Compound  Symmetry  System  lab value  Theory  Result
moncheite (platinum ditelluride)  -  [11-20] axis strained uniaxially by -0.5%  -  DFT-PBEsol  average DOS within approximately ±0.2 eV of the Fermi level 0.419 states/eV per atom; mean Fermi speed 5.802 10⁵ m/s; total energy per atom referenced to zero strain 0.263 meV/atom; axial stress under uniaxial loading (tensile positive) -0.588 GPa
monoclinic Ba3LaO4  C2/m  -4.5% equibiaxial strain in (001), other strain components zero  -  WC  average DOS within approximately ±0.2 eV of the Fermi level 0.192 states/eV per atom; total energy per atom referenced to zero strain 61.08 meV/atom; avg. in-plane stress (+ = tension) -12.60 GPa
trigonal Ge6SiC  P3m1  (0001) plane strained biaxially by -0.75%  -  HISS  mean atomic volume 19 Å³ per atom
Sc2NiAs  Amm2  -3% biaxial strain in the (001) plane  -  r2SCAN+rVV10  average DOS within approximately ±0.2 eV of the Fermi level 0.536 states/eV per atom; mean Fermi speed 3.107 10⁵ m/s
rhombohedral AuInS2  R-3m  [0001] axis strained uniaxially by +2%  -  ωB97X  calculated smallest direct gap 6.338 eV
trigonal BaPbSO6  P312  -  -  TASK  calculated electronic band gap 2.6 eV
rhombohedral GaIn4As3P2  R3m  1 GPa  -  DFT-PBEsol  mean atomic volume 26 Å³ per atom
NbRu  Cmcm  -  -  mTASK  average DOS within approximately ±0.2 eV of the Fermi level 0.639 states/eV per atom; mean Fermi speed 4.628 10⁵ m/s
KLaTl2I6  R3  -  -  DFT-PBEsol  single-crystal elastic constant C13 9.42 GPa; single-crystal elastic constant C33 10.99 GPa; single-crystal elastic constant C44 3.60 GPa; Poisson's ratio (Voigt–Reuss–Hill average) 0.400; longitudinal sound velocity vl (polycrystalline) 1.752 km/s; polycrystalline shear wave velocity 0.714 km/s
hexagonal SrAu2Al3  P6/mmm  -  -  DFT-PBEsol  mean atomic volume 20 Å³ per atom
Li2LaInTe4  P2/m  -  -  DFT-HSE06  calculated electronic band gap 0.5 eV
molybdenum  -  under uniaxial strain of +3% in the [001] direction, other dimensions fixed  unstrained Mo (Im-3m): band gap = 0 eV (a metal, no gap)  HSE12s  calculated electronic band gap 0.0 eV